DFT results

r2SCAN on r2SCAN+rVV10 geometries run on pristine Ru(0001), reacted SiH4 (split into SiH (on Ru) and 3 × H (on Ru)), coverage 0.99 × 10¹⁴ cm⁻² (remark: other products may be lower) finished: work function with the adsorbate present = 4.86 eV